Compound & Space group & Case & Method & Remark & Result \\
\hline
TaNb4Ga3 & C2/c & - & r2SCAN & - & mean density of states in a window of roughly ±0.4 eV centred on EF 0.602 states/eV per atom \\
ordered Cs₀.₅Rb₀.₅HCl₂ & #97 & (100) surface, 3.6 Å thin film & HSE06 & - & surface energy γ 0.11 J/m^2 \\
CaScTiPt2 & I-4m2 & - & PBEsol & - & atomic volume 20.7 Å^3/atom \\
Ni₅Al₃ & #65 & iron dopant on an aluminum site (Fe_{Al}) (next to 4 Al and 8 Ni), 1-in-12 replacement & PBEsol & - & mean density of states in a window of roughly ±0.4 eV centred on EF 0.493 states/eV per atom; degree of spin polarisation around EF -16.28 %; net spin magnetisation per cell 2.884 Bohr magnetons; maximum spin magnetic moment on a single atom 2.598 Bohr magnetons \\
Mn₂Fe₃Al₄ & - & (101̄0) slab, slab thickness of about 14 Å, indexed in the ordered cell, Al atoms nearest the surface replaced with Ga & PBEsol & - & average nearest-neighbour interatomic distance 2.387 Å; z_max − z_min of the atomic positions 13.03 Å; separation between a replacement atom and the closest atom in the rest of the thin film 2.414 Å \\
Nb2TiSe6 & - & As substituting for Se (next to 1 Nb and 2 Ti) in a sheet, 1 in 18 & r2SCAN & - & mean density of states in a window of roughly ±0.4 eV centred on EF 0.459 states/eV per atom \\
Al2GeTe & I-42d & - & r2SCAN & - & atomic volume 26.7 Å^3/atom \\
ordered Hg₀.₅Zn₀.₅S₀.₅Te₀.₅ & #24 & neutral vacant zinc site (Va_{Zn}), 32-atom host supercell & HSE06 & doubtful: the result may have an error that comes from the set-up or the analysis & average nearest-neighbor outward relaxation at the defect site 0.202 Å \\